DFT results

Compound  Space group  Method  Remark  Result
Tl2CrFCl3  Immm  DFT-r2SCAN  -  magnetic moment per atom 0.57 μB per atom
ZrTiTa2N4  Pmm2, orthorhombic  DFT (LDA)  doubtful: it includes the strain energy of another functional's geometry  heat of formation -1.78 eV/atom